Calculated properties

| compound | space group | case | method | remark | result |
|---|---|---|---|---|---|
| Sc-substituted polar orthorhombic Hf0.5Zr0.5O2 with Sc on 6.25% of cation sites and 1.56% of the O sites vacant to compensate it | - | (111) film at 0% biaxial strain, one quasi-random Hf15Zr15Sc2O63 cell | HSE06 on r2SCAN+rVV10 geometries | not checked against measurements | theoretical E_g (counting any defect levels) 5.0 eV |
| decomposition CH3NH2* → CH3NH* + H* over Si-terminated PtSi(011), indexed with b < a < c | - | - | rev-vdW-DF2 | - | length of the breaking N-H bond in the transition state 1.49 Å; imaginary frequency of the transition state (magnitude, rigid slab) 1341 cm⁻¹; net Bader charge on the adsorbate in the activated complex -0.48 e; ZPE difference between transition state and initial state -0.21 eV |
| a free-standing (-111) film of 6 cation layers cut from monoclinic (P21/c) ZrO2 | - | bare, doped with 2 Al for Zr and 1 O vacancy per 44 Å² cell, dopants in the middle layers | LDA on r2SCAN+rVV10 geometries | not checked against measurements; the doped film is only metastable | dopant solution energy with corundum Al2O3 and monoclinic ZrO2 as reservoirs 1.585 eV per Al; absolute change on doping in the vacuum-level difference between the two faces 0.05 eV |
| Al2O3 (amorphous, initially bare) after HF adsorption to a surface coverage of 5.4 per square nanometer | - | reaction HF(g) → HF(surface, split or whole), 1.11 nm² cell | rev-vdW-DF2//r2SCAN+rVV10 | not checked against measurements; a rebuilt layer, which a real surface needn't reach; one patch of a glass that a learned potential made; the slab may be too thin | average ΔE of reaction over the coverage range from zero to the present coverage -1.65 eV; mean energy of reaction for raising the coverage from 2.7 per nm² to this value -1.13 eV |
| TS3 (aqueous Si–O cleavage by HF2⁻, Si(OSiH3)2(OH)-OH cluster model of SiO2) | - | 3 further explicit waters, etchant at 1 mol/L, associative path; at this point: Si-O breaks | ωB97M-V/SMD//B3LYP-D4 | - | WBI of the Si–O bond to the leaving group 0.25; IAO partial charge of the central Si 1.93 e; IAO charge on the leaving O -0.73 e |
| gaseous ZrCp(NMe2) | - | name: (cyclopentadienyl)(dimethylamido)zirconium | r2SCAN-D4//ωB97X-D3(BJ) | not checked against measurements; a ground state's spin is unsure | adiabatic electron affinity E_ea 0.42 eV; anion vertical electron detachment energy (VEDE) 0.40 eV |
| ScCo2Si2 | I4/mmm, No. 139 | (100) top surface, current along [010], single crystal with fully diffuse surfaces | r2SCAN + a Boltzmann size-effect model | not checked against measurements; its bulk resistivity comes from a calculation that missed its lab check | 295 K resistivity of a square nanowire, 5 nm × 5 nm cross-section 57.9 uOhm cm; 295 K resistivity of a square nanowire, 10 nm × 10 nm cross-section 38.6 uOhm cm; 295 K resistivity of a square nanowire, 20 nm × 20 nm cross-section 28.4 uOhm cm |
| isolated neutral Li–W atom pair | - | lowest electronic state found, relative to the separate atoms | scalar-relativistic MP2 | not checked against measurements; lacks spin-orbit coupling, which matters here; less sure, as one determinant describes the pair poorly | interatomic potential energy U(r) at r = 1.6 Å 3.099 eV; interatomic potential energy U(r) at r = 2.2 Å -0.684 eV |
| aqueous Si-Ge oxidation by CH3CO3H (SiGe cluster model: SiH(GeH3)2-GeH3) | - | 3 further explicit waters, etchant at 1 mol/L, multistep oxidation | ωB97M-V/C-PCM//B3LYP-D4 | this method missed its lab check; the change with temperature is unreliable; ωB97M-V's barriers for Ge and SiGe are far above those from measured etch rates | log₁₀(k_TST/s⁻¹) per bond (80 °C, [etchant] = 1 M) -8.2 |
| α-quartz SiO2 | - | point defect Pt_i, charge +1, spin 1/2, about C2 symmetry, nucleus: Pt with 2 O at 2.05 Å, part of the defect and with the most spin | PBEsol on HSE06 geometries | transition-metal guests' couplings missed their lab check; the orbital term is left out, and may be large | b(¹⁹⁵Pt) (A_∥ = a_iso + 2b) 251 MHz |
| polar orthorhombic (Pca21) HfO2 with Ga on 12.5% of the cation sites and Nb on 12.5% of the cation sites | - | stress-free, one quasi-random Hf24Ga4Nb4O64 cell, lowest unconstrained path found for polarization reversal in 32 formula units | r²SCAN | not checked against measurements; the saddle is unconfirmed | polarization reversal barrier 8.5 meV per formula unit |
| (NH2 + H)/Si(100)-(2×1) with one pair on every dimer and all pairs oriented alike along the row | - | band of the bend of SiH bonded to three Si (2 modes per cell) at the reacting site before the step N-H* + SiMe3(NMe2) → N-SiMe3* + HNMe2, 1.2 nm² cell | GGA-PBEsol | not checked against measurements; rough, from few k-points | in-plane infrared intensity I_x + I_y per cell 570 km/mol |
| CH2OH(ads) → HCHO(ads) + H(ads) on the Ir(211) surface | - | - | harmonic transition-state theory on RPBE//rev-vdW-DF2 | - | lg(k_fwd/s⁻¹) at 200 °C 7.1; lg(k_fwd/s⁻¹) at 300 °C 8.0; lg(k_fwd/s⁻¹) at 400 °C 8.7; base-10 logarithm of the per-site reverse rate constant in s⁻¹ at 300 °C and unit coverages 2.5 |
| m-HfO2 | - | point defect C_i, in its lowest form at each charge | HSE | not checked against measurements | (2+/4+) charge transition level above the VBM 2.30 eV |
| dissociative electron attachment to gas-phase PH3 yielding H⁻ and PH2 | - | - | CCSD(T)//ωB97X-D3(BJ) | not checked against measurements | thermochemical threshold E_th(0 K) 2.75 eV |
| the gas-phase ion-pair formation e⁻ + AlH2(tBu) → AlH2⁻ + tBu⁺ + e⁻ | - | - | PBE0-D3(BJ)//ωB97X-D3(BJ) | not checked against measurements | thermochemical threshold E_th(0 K) 8.43 eV |
| gas-phase dissociative electron attachment e⁻ + SiPhCl2 → SiCl2 + Ph⁻ | - | - | ωB97M-V//ωB97X-D3(BJ) | not checked against measurements | thermochemical threshold E_th(0 K) 1.21 eV |
| clean Cu(111) vs. SiOCH modelled as methylated a-SiO2 with 2.8 Si-CH3/nm² and 1.4 OH/nm² | - | initial uptake of bis(cyclopentadienyl)ruthenium after the inhibitor bis(dimethylamino)dimethylsilane (100 Pa; a full layer wherever it stays), precursor at 10 Pa | transition-state theory on optB88-vdW//r2SCAN+rVV10 (no better than guessing on published processes) | r2SCAN+rVV10 missed its lab check on sticking probabilities; first steps on ideal surfaces, not a film's selectivity; one patch of a glass that a learned potential made; the slab may have a lower form; this approach missed its lab check on selectivity; uptake on Cu(111) may be too high | base-10 logarithm of the uptake rate on Cu(111) relative to SiOCH at 150 °C 18.2; base-10 logarithm of the uptake rate on Cu(111) relative to SiOCH at 250 °C 13.9; base-10 logarithm of the uptake rate on Cu(111) relative to SiOCH at 350 °C 11.1 |
| In4AsP3 | P-43m, No. 215 | point defect Cl_P, an ordered alloy | HSE | - | minimum Cl–In interatomic distance in charge state 0 2.57 Å; displacement of Cl from the lattice site in charge state 0 1.07 Å |
| CH3CH(CH3)NCHCNC(CH2)CH3* dissociation to CH3CH(CH2)NCHCNC(CH2)CH3* + H* on Ni-terminated δ-Ni2Si(100) (cell axes ordered b < a < c) | - | - | rev-vdW-DF2 | this method missed its lab check | forward barrier E_a,fwd, referenced to the adsorbed reactant 0.84 eV |
| an isolated pair of neutral Mg and Kr atoms | - | lowest electronic state found, spin-unrestricted | scalar-relativistic r2SCAN | - | number of excess majority-spin electrons at a distance of 1.8 Å 0.00; number of excess majority-spin electrons at a distance of 2 Å 0.00; number of excess majority-spin electrons at a distance of 2.2 Å 0.00; number of excess majority-spin electrons at a distance of 2.4 Å 0.00; number of excess majority-spin electrons at a distance of 2.6 Å 0.00; number of excess majority-spin electrons at a distance of 2.8 Å 0.00 |
| β-Ga2O3 (C2/m) with Br on 5.56% of the O sites (3.2×10²¹ cm⁻³) | - | periodic array of neutral dopants, site beside 3 Ga (1 of them tetrahedral), at the undoped r2SCAN lattice, no spin-orbit coupling | TASK on r2SCAN geometries | the same calculation in HSE06 missed its lab check; forms that distort the whole host were lower | Burstein–Moss shift ΔE_BM (undoped host, rigid bands, same electron concentration) 1.821 eV; m*_e,opt of the undoped host in the RBA at matched carrier density 0.597 m_0; unscreened plasma frequency ħω_p (rigid-band model of the undoped host, same electron density) 2.71 eV |
| MgO | - | migration of the Zn interstitial, path: the lowest for long-range travel, charge +2 | r²SCAN | not checked against measurements | lowest eigenvalue of the saddle-point elastic dipole tensor relative to the orientation-averaged ground state (positive for lattice expansion) -15.6 eV; intermediate principal value of the saddle-point elastic dipole tensor relative to the orientation-averaged ground state (positive = expansive) 6.1 eV; highest principal value of the activation elastic dipole tensor (saddle point minus orientation-averaged ground state, positive for expansion) 11.3 eV |
| HF attack on a Si(OH)3-GeH3 cluster representing SiGe with Si–Ge bond rupture in aqueous medium | - | 3 further explicit waters, etchant at 1 mol/L, associative path | LC-ωPBE-D3(BJ)/SMD//B3LYP-D4 | this method missed its lab check; ωB97M-V's barriers for Ge and SiGe are far above those from measured etch rates | Gibbs free energy barrier at 25 °C (largest rise from the reactants or any preceding minimum) 73.0 kJ/mol; log₁₀(k_TST/s⁻¹) per bond (25 °C, [etchant] = 1 M) 0.0 |
| a-Si3N4 with 4.3 NH2/nm² and 4.3 NH/nm² | - | reaction Mo(CO)6 → MoC6O6(NH2)* (in which the surface's Si-N bond parts, with what it took from the surface in brackets) at a full inhibitor layer of hexafluoroacetylacetone (enol) (bound by Hhfac + NH2* → C5HO2F6* + NH3; 1.7 per nm²), 1.16 nm² cell, gas at 10 Pa | transition-state theory on rev-vdW-DF2//r2SCAN+rVV10 | not checked against measurements; its edge-sharing tetrahedra may be unusually reactive; one patch of a glass that a learned potential made; the slab has a lower form; with estimated vibrations | lg(k/s⁻¹) for the reaction starting from the adsorbed state, 250 °C -4.4 |
| bare TiN(100) vs. amorphous HfO2 (6.7 OH nm⁻²) | - | initial uptake of MoO2Cl2 with no inhibitor, precursor at 10 Pa | transition-state theory on r2SCAN+rVV10 (no better than guessing on published processes) | this method missed its lab check on sticking probabilities; first steps on ideal surfaces, not a film's selectivity; one patch of a glass that a learned potential made; this approach missed its lab check on selectivity; uptake on TiN(100) may be too high | log10 of the uptake rate ratio, TiN(100) versus HfO2, 250 °C 0.0; log10 of the uptake rate ratio, TiN(100) versus HfO2, 400 °C 0.0; log10 of the uptake rate ratio, TiN(100) versus HfO2, 550 °C 0.0 |
| bare Mo(110) | - | bis(acetylacetonato)dioxomolybdenum adsorbed on a full inhibitor layer of aniline (bound by aniline → C6H6N* + ½ H2; 2.6 per nm²), 1.54 nm² cell | rev-vdW-DF2//r2SCAN+rVV10 | not checked against measurements | non-dissociative adsorption energy (negative if bound) -1.03 eV |
| Y11Ni4In9 | Cmmm | r2SCAN structure, axes c < a < b | GGA-PBEsol | - | average Fermi velocity 3.48 ×10⁵ m/s |
| clean Ru(0001) | - | C atom (bonded to 3 H and N; one of 8 alike) of intact adsorbed Ti(NMe2)4, coverage 0.99 per nm² | r2SCAN ΔSCF on r2SCAN+rVV10 geometries | not checked against measurements | C 1s binding energy shift with respect to C bound to 3 H and one N in gas-phase TDMAT (work function of the adsorbate-free surface added) -0.39 eV; initial-state part of the C 1s shift (relative to C bonded to 3 H and N in gaseous Ti(NMe2)4, after adding the adsorbate-free surface's work function) 1.97 eV; final-state (screening) part of the C 1s shift (relative to C bonded to 3 H and N in gaseous Ti(NMe2)4, after adding the adsorbate-free surface's work function) -2.36 eV |
| In-Ga-Zn oxide (amorphous, 1:2:1 metal atomic ratio) | - | In atom (bonded to 4 O and 1 H; to 5 O without the defect; 1.93 Å from the defect) at an O vacancy holding one H (charge +1; as H on metal; the missing O was bonded to 1 In, 1 Ga and 1 Zn; nearest metals Ga at 1.8 Å, In at 2.1 Å, Zn at 2.5 Å, Ga at 2.8 Å and Zn at 3.4 Å) | r²SCAN | not checked against measurements; a learned potential made the glass; without the cell's charged background, about 0.2 eV higher per unit of positive charge; with the core hole its sign may differ | In 1s XPS binding energy shift (initial-state approximation) referenced to the mean of all In sites in the defect-free film 0.33 eV; In 1s binding energy shift without final-state effects, relative to the same atom in the absence of the defect 0.36 eV |
| hydroxylated monoclinic ZrO2(-111) with 4.5 bridging OH nm⁻² | - | reaction O-H* + MoO2Cl2 → O-MoOCl2(OH)*, 1.33 nm² cell | ωB97M-V//r2SCAN+rVV10 | r2SCAN+rVV10 missed its lab check on barriers; includes a rearrangement of the surface | energy barrier with respect to the adsorbed state 1.46 eV |
| the aqueous cleavage of the Ge-Ge bond of Ge(GeH3)(OH)2-GeH3 (a cluster model of germanium) by HF2⁻ | - | 3 further explicit waters, etchant at 1 mol/L, associative path | LC-ωPBE-D3(BJ)/SMD//B3LYP-D4 | this method missed its lab check | G(reactant complex) − G(separated reactants) at 25 °C 18.4 kJ/mol; Gibbs free energy change at 25 °C from the separated reactants to transition state 1 (Ge-F bond-forming step) 55.0 kJ/mol; ΔG(INT) vs. separated reactants (adduct, 25 °C) 49.3 kJ/mol; Gibbs free energy of TS2 (Ge–Ge cleavage and H transfer) relative to the separated reactants at 25 °C 153.5 kJ/mol; Gibbs free energy of the product complex relative to the separated reactants at 25 °C 1.4 kJ/mol |